Compound  System  Theory  Remark  Thermodynamic transition level ε(+3/+2) relative to the valence band maximum of amorphous In₂O₃ [eV]
defect complex of Sn_In and H near the interface of amorphous HfO₂ on amorphous In₂O₃  3.0 Å into the amorphous In2O3 from interface 1  DFT (r2SCAN)  one site in one model; one charge is only metastable; the glass itself may hold the carrier; the same calculation in HSE06 missed its lab check  -0.36